CH3CH2OH adsorbed on Mo(110) precovered with 1.7 C6H6 per nm², 1.75 nm² cell
functional: rev-vdW-DF2
total net Bader charge summed over the adsorbate atoms: -0.10 e
adsorption-induced work function shift Δφ: -0.32 eV
highest adsorbate normal-mode frequency (harmonic approximation): 3185 1/cm

CH$_3$OH adsorbed on Rh(111) already carrying 3.0 PF$_3$ adsorbates per square nanometre, 1.01 nm² cell
functional: rev-vdW-DF2
total net Bader charge summed over the adsorbate atoms: 0.09 e
adsorption-induced work function shift Δφ: -0.51 eV
highest adsorbate normal-mode frequency (harmonic approximation): 3571 1/cm

SiH$_2$CH$_3$ adsorbed on Si-terminated CoSi$_2$(111) precovered with 9.9 Cl per nm², 1.12 nm² cell
functional: rev-vdW-DF2
remark: the surface itself rearranges; the layer rearranges into a higher form than its reference, and a lower one may exist; an adsorbed state may be short-lived; the layer has a lower arrangement that the search missed; may include a further rebuilding of the surface
total net Bader charge summed over the adsorbate atoms: 0.28 e
adsorption-induced work function shift Δφ: -0.32 eV
highest adsorbate normal-mode frequency (harmonic approximation): 3071 1/cm

CH$_3$CHOH adsorbed on Ir(111) already carrying 2.9 PF$_3$ adsorbates per square nanometre, 1.03 nm² cell
functional: rev-vdW-DF2
total net Bader charge summed over the adsorbate atoms: -0.02 e
adsorption-induced work function shift Δφ: -0.44 eV
highest adsorbate normal-mode frequency (harmonic approximation): 3518 1/cm

AlI$_3$ adsorbed on the CO-precovered (8.5 nm⁻²), Al/Ni-terminated NiAl(110) surface, 0.94 nm² cell
functional: rev-vdW-DF2
total net Bader charge summed over the adsorbate atoms: 0.15 e
adsorption-induced work function shift Δφ: 0.65 eV
highest adsorbate normal-mode frequency (harmonic approximation): 387 1/cm

RuCp2 adsorbed on fluorinated α-Al2O3(0001), with 5.1 terminal F and 5.1 bridging F per nm², coverage 0.73 per nm², intact
functional: r2SCAN+rVV10
remark: a bond of the surface opens
q$_{ads}$ (Bader, net): 0.24 e
E$_{vac}$(after adsorption) − E$_{vac}$(before adsorption): -2.67 eV

CHCHCHCHC on Al/Cu-terminated θ-CuAl$_2$(101)
functional: rev-vdW-DF2
total net Bader charge summed over the adsorbate atoms: -3.01 e
adsorbate-induced work function change, one adsorbate per 1.41 nm²: -0.30 eV
highest adsorbate normal-mode frequency (harmonic approximation): 3060 1/cm

BCl3 adsorbed on hydroxylated monoclinic ZrO2(-111), with 2.3 terminal OH, 2.3 bridging OH and 2.3 H2O per nm², coverage 0.75 per nm², intact
functional: r2SCAN+rVV10
remark: a bond of the surface opens
q$_{ads}$ (Bader, net): 0.03 e
E$_{vac}$(after adsorption) − E$_{vac}$(before adsorption): 0.41 eV